Computed values

crystal & system & functional & remark & log10 of the prefactor of the reaction from the adsorbed state in s⁻¹ (250 °C) & log10 of the rate constant of the reaction from the adsorbed state in s⁻¹ (250 °C) \\
\hline
amorphous Si3N4 with 4.3 NH2 and 4.3 NH per 100 Å² of surface & reaction [C2H3O2]* + MoO2(acac)2 → acac* + [C2H3O2]MoO2(acac) (MoO2(acac)2 = bis(acetylacetonato)dioxomolybdenum) at a full inhibitor layer of acetic acid (bound by AcOH + NH2* → C2H3O2* + NH3; 4.3 per nm²), less one molecule per cell,, 1.16 nm² cell, gas at 10 Pa & transition-state theory on r2SCAN+rVV10 & not checked against measurements; a higher saddle may lie on the way; a structure isn't fully relaxed; crowded by its periodic images; from a constrained structure, not a true saddle; its edge-sharing tetrahedra may be unusually reactive; one patch of a glass that a learned potential made; the slab has a lower form; with estimated vibrations & 10.7 & -21.2 \\
bare ruthenium(0001) & reaction Hf(NMe2)4 → Hf(NMe2)3* + NMe2* (Hf(NMe2)4 = tetrakis(dimethylamido)hafnium) at a full inhibitor layer of butanoic acid (bound by nPrCOOH → C4H7O2* + ½ H2; 6.3 per nm²), 1.57 nm² cell, gas at 10 Pa & transition-state theory on r2SCAN+rVV10 & not checked against measurements; a structure isn't fully relaxed; a surface atom is drawn up, over an unknown barrier; from a constrained structure, not a true saddle; the inhibitors move aside, over an unknown barrier; with estimated vibrations & 8.6 & -62.1 \\